TiTaCo4Ni2 (space group Pmm2); PBEsol+DMFT; long-time d-shell moment in the paramagnet (maximum over sites): 0.345 μ_B; maximum instantaneous local moment of a d shell: 1.605 μ_B; quasiparticle mass enhancement: 1.536
BiNi2GaO6 (space group R3), -1.2% biaxial strain in the (11-20) plane; PBEsol+DMFT; long-time d-shell moment in the paramagnet (maximum over sites): 1.787 μ_B; maximum instantaneous local moment of a d shell: 1.861 μ_B